Calculated properties

Hf3GaN in Cmcm, (110) surface, 12.7 Å film by hybrid DFT (HSE06) -> calculated E$_{g}$ 0.00 eV
SmRh2Ge2 in I4/mmm, (100) surface, 8.2 Å film by DFT (PBEsol) -> calculated E$_{g}$ 0.00 eV
Pd$_{3}$Se$_{2}$ in Cmcm, no. 63 by DFT (PBEsol) -> calculated E$_{g}$ 0.00 eV
Zr$_{4}$Zn$_{3}$Al(110) surface in P4/mmm, no. 123, film thickness 10.8 Å by r²SCAN+SOC -> calculated E$_{g}$ 0.00 eV
Co$_{2}$Ni$_{7}$, film, in (11-20) orientation,, t$_{film}$ ≈ 8 Å, surface ∥ parent {211}_cubic by hybrid DFT (HSE06) -> calculated E$_{g}$ 0.00 eV
NbW in Cmmm, no. 65 by hybrid DFT (HSE06) -> calculated E$_{g}$ 0.00 eV
Hf4NiSi in P4/mcc, (101) surface, 8.0 Å film by rMS-RPBEl -> calculated E$_{g}$ 0.00 eV
Ru$_{4}$RhAl$_{5}$, film, in (110) orientation,, t$_{film}$ ≈ 9 Å, surface ∥ parent {310}_cubic by hybrid DFT (HSE06) -> calculated E$_{g}$ 0.00 eV